Q: What does HSE06 ΔSCF on r2SCAN geometries give for a substitutional Zr impurity at the Hf site complexed with the N interstitial in m-HfO2 (charge +1, atom: N with 2 O at 1.46 to 1.51 Å, 1 Zr at 2.16 Å and 1 Hf at 2.45 Å, part of the defect) (remark: such values missed their lab check)?
A: The N 1s XPS chemical shift vs. N on the O site (q = -1) is 5.74 eV.

Q: What does PBEsol ΔSCF on HSE06 geometries give for an N atom (bonded to 4 Ga at 1.88 to 1.99 Å; 2.7 Å from the defect's centre; 4.3 Å into the GaN from the interface at the Ga face (0001) of GaN) at interstitial H (charge +1; 2.4 Å into the GaN from the interface at the Ga face (0001) of GaN) in a stack of pseudomorphic Al0.25Ga0.75N layer on a GaN(0001) substrate (remark: atoms' shifts narrowly missed their lab check; one small model of the interface; the alloy is an ordered stand-in)?
A: The N 1s chemical shift relative to the same atom in the absence of the defect is 0.53 eV, the N 1s core-level shift in the initial-state approximation, with respect to the same atom in the absence of the defect is 0.55 eV and the final-state relaxation contribution to the N 1s BE shift vs. the same atom with no defect is -0.02 eV.

Q: What does r2SCAN ΔSCF on HSE06 geometries give for an N atom (bonded to 3 Si at 1.70 to 1.92 Å; 2.7 Å from the defect's centre; 1.0 Å into the amorphous Si3N4 from the interface) at an O vacancy (charge -1; spin moment 1 μB; 0.4 Å into the amorphous SiO2 from the interface) in a stack of SiO2-covered Si3N4 (remark: atoms' shifts narrowly missed their lab check; one small model of the interface; the mean of any spin-split line; the carrier is trapped on other atoms nearby)?
A: The N 1s chemical shift relative to the same atom in the absence of the defect is -1.52 eV.

Q: What does HSE06 ΔSCF on r2SCAN geometries give for a substitutional F impurity at the N site complexed with a substitutional Sc impurity at the Ga site in wurtzite GaN (charge 0, atom: N with 3 Ga at 1.91 to 1.95 Å and 1 Sc at 2.09 Å, 2.1 Å from the defect) (remark: such values missed their lab check)?
A: The binding-energy shift of the N 1s photoemission peak from its position in the defect-free material is -0.46 eV.

Q: What does HSE06 ΔSCF give for an N atom (bonded to 1 H at 1.01 Å and 3 Ga at 1.95 to 1.96 Å; bonded to the added H; 4.0 Å into the Al0.25Ga0.75N from the interface at the metal face (0001) of Al0.25Ga0.75N) at interstitial H (charge +1; 3.9 Å into the Al0.25Ga0.75N from the interface at the metal face (0001) of Al0.25Ga0.75N) in a stack of Si3N4/Al0.25Ga0.75N (polar faces) (remark: atoms' shifts narrowly missed their lab check; one small model of the interface)?
A: The N 1s XPS peak shift towards higher binding energy from the mean peak position inside defect-free Al0.25Ga0.75N is 1.35 eV.

Task: estimate the PBEsol ΔSCF on r2SCAN+rVV10 geometries result for an N atom (in C10H31N5Ta; bonded to 2 C and Ta; one of 4 alike) of reacted Ta(NMe2)5 (turned into C10H31N5Ta (with H from the slab, on O)) on surface-hydroxylated m-ZrO2(-111) (4.5 OH_br/nm²) (adsorbate coverage of 0.75 per nm²) (remark: not checked against measurements; other products may be lower).
Answer: shift of the N 1s binding energy relative to N bonded to 2 C and Ta in gaseous Ta(NMe2)5, mean over 5 alike atoms -0.40 eV

Q: What does r2SCAN ΔSCF on r2SCAN+rVV10 geometries give for an N atom (in Cl3H5HfN3Ti; bonded to 2 H, Ti and Hf) of the adsorbed product of the step Hf-N-H* + TiCl4 → Hf-N-TiCl3* + HCl (earlier: HfCl4 binds at N-H and loses Cl as HCl, then NH3 replaces the grafted group's Cl with NH2, releasing HCl (three times)) on NH2/NH-terminated β-Si3N4(0001) with 6.0 NH2 nm⁻² and 6.0 NH nm⁻² (adsorbate coverage of 0.67 per nm²) (remark: not checked against measurements; the product may have lower forms)?
A: The shift in N 1s core ionisation energy relative to nitrogen attached to 3 H in NH3 gas is -3.98 eV, the N 1s CLS in the initial-state approximation, relative to N bonded to 3 H in an isolated NH3 molecule is -1.09 eV and the core-hole screening part of the N 1s CLS relative to N coordinated to 3 H in an isolated NH3 molecule is -2.89 eV.

Task: estimate the PBEsol ΔSCF on r2SCAN+rVV10 geometries result for an N atom (in a molecule with no bond to the surface; bonded to H, N and C; accepting an H bond from O, donating an H bond to O) of intact adsorbed MeNHNH2 on (101)-oriented α-cristobalite SiO2 with a single-silanol surface concentration of 4.9 × 10¹⁴ cm⁻² (adsorbate coverage of 0.61 per nm²) (remark: not checked against measurements).
Answer: core-level N 1s binding-energy shift (relative to N bonded to H, N and C in gaseous MeNHNH2) 0.55 eV